We ran r2SCAN meta-GGA on a (001) slab of Fe3Ni (space group P4/mmm, No. 123) and found that its surface energy σ is 2.51 J m-2.
When Li3BC2 (space group C2/m, No. 12) is calculated with vdW-DF-cx, the formation energy is -0.18 eV/atom.